1. fluorite HfO<sub>2</sub>: r²SCAN (remark: doubtful: it includes the strain energy of another functional's geometry) energy relative to the P21/c structure 76.02 meV/atom